At the r2SCAN+rVV10 level, K₂NiO₂(110) (I4/mmm) (5.5-Å-thick slab) shows a calculated bandgap of 1.95 eV.